DFT results

formula & symmetry & system & theory & work function [eV] \\
\hline
Ti3CBi & Cmcm & (010) surface & r²SCAN+rVV10 & 4.31 \\
Fe2Co3Ge & P-3m1 & (01-11) surface & r²SCAN & 3.99 \\
V$_5$Mn$_6$Ga(123) slab & Immm & - & r²SCAN & 4.52 \\
Pd4B & C2/c & (110) surface & RPBE & 4.49 \\
ordered Mg$_{0.5}$Zn$_{0.5}$Ag(210) slab & Fm$\bar{3}$m & - & r²SCAN+rVV10 & 4.11 \\
Cu$_2$SnTe$_2$Se(100) slab & Imm2 & - & r²SCAN+rVV10 & 5.17 \\
HfTa$_2$Te$_6$(20$\bar{1}$) slab & C2/m & - & r²SCAN+D4 & 4.71 \\
Li2Mg2Ag5 & P-1 & (211) surface & r²SCAN & 4.02 \\
ordered Hf$_{0.5}$Ti$_{2.5}$C$_2$(110) slab & C2/m & - & GGA-PBEsol & 3.64 \\
NbCoSi(101) slab & Pnma & ISPIN = 1 & r²SCAN & 4.04 \\
YFe & R-3m & (0001) surface & r²SCAN+rVV10 & 3.15 \\
Pt6Si5 & P21/m & (10-1) surface & r²SCAN & 4.84 \\
MnCo$_2$Ga$_8$(100) slab & Cmmm & - & r²SCAN & 3.94 \\
MgPd$_8$H$_6$(001) slab & P$\bar{1}$ & - & r²SCAN & 5.36 \\
Zr$_2$Be$_2$Pb(201) slab & P4/mbm & - & r²SCAN & 4.05 \\
Zr$_2$Zn(107) slab & I4/mmm & - & r²SCAN & 3.73 \\
HfCu$_2$P$_2$(10$\bar{1}$3) slab & P$\bar{3}$m1 & - & r²SCAN & 4.40 \\
Zr2CoGe2 & C2/m & (20-1) surface & r²SCAN & 3.37 \\
NbSi & Cmcm & (112) surface & r²SCAN+rVV10 & 4.20 \\
Ti3PtC & Cmcm & (130) surface & r²SCAN & 4.20 \\
Y$_2$Rh$_3$Ge(11$\bar{2}$3) slab & R$\bar{3}$m & - & r²SCAN & 3.72 \\
Ti$_6$AlSb(111) slab & Pm$\bar{3}$ & - & r²SCAN & 3.67 \\
ThTcGe$_2$(100) slab & Pnma & - & r²SCAN+rVV10 & 3.36 \\
Ta3GeC2 & P63/mmc & (10-12) surface & r²SCAN & 3.95 \\